a free-standing (101) film of 5 cation layers cut from monoclinic (P21/c) HfO2, bare by r²SCAN+rVV10 (remark: this method missed its lab check) → bulk-referenced out-of-plane strain between cation planes 1 and 2 (labeled from the higher-vacuum-level side) -19.9 %, bulk-referenced out-of-plane strain between cation planes 2 and 3 (labeled from the higher-vacuum-level side) 11.3 %, bulk-referenced out-of-plane strain between cation planes 3 and 4 (labeled from the higher-vacuum-level side) 22.7 %, bulk-referenced out-of-plane strain between cation planes 4 and 5 (labeled from the higher-vacuum-level side) -32.4 %
isolated slab with 8 metal-atom layers built from bulk non-polar Pbcn ZrO₂ in the (011) orientation, hkl in the 5.0 × 5.6 × 5.2 Å cell setting, 2 H₂O/38 Å² adsorbed on each face by r²SCAN+rVV10 (remark: not checked against measurements; the Pbcn crystal isn't quite a minimum; it may have no barrier to the lower form; only metastable) → cation interlayer relaxation Δd_1,2 vs. bulk (counted from the surface inward, top and bottom averaged) -4.2 %, cation interlayer relaxation Δd_2,3 vs. bulk (counted from the surface inward, top and bottom averaged) 0.4 %, cation interlayer relaxation Δd_3,4 vs. bulk (counted from the surface inward, top and bottom averaged) -0.3 %, cation interlayer relaxation Δd_4,5 vs. bulk (counted from the surface inward, top and bottom averaged) 0.3 %
substrate-free Hf₀.₅Zr₀.₅O₂ film 8 cation layers thick, cut parallel to the (1̄01) plane of the monoclinic P21/c crystal, Hf and Zr ordered on alternate planes, bare slab biaxially strained by +1.5% by r²SCAN+rVV10 (remark: this method missed its lab check) → cation interlayer relaxation Δd_1,2 vs. bulk (counted from the surface inward, top and bottom averaged) -12.5 %, cation interlayer relaxation Δd_2,3 vs. bulk (counted from the surface inward, top and bottom averaged) -6.2 %, cation interlayer relaxation Δd_3,4 vs. bulk (counted from the surface inward, top and bottom averaged) 1.7 %, cation interlayer relaxation Δd_4,5 vs. bulk (counted from the surface inward, top and bottom averaged) -4.3 %